Ruddlesden–Popper K2NiF4 by PBE => a-axis length 4.063 Å, lattice constant c 13.20 Å, density 3.245 g/cc, average nearest-neighbour interatomic distance 2.208 Å; vs observed: a = 4.006, c = 13.076 Å (tetragonal, X-ray powder diffraction)
LiCu4PBi2 [P4/mmm] by PBEsol => a-axis length 3.652 Å, lattice constant c 12.41 Å, density 7.126 g/cc, average nearest-neighbour interatomic distance 2.463 Å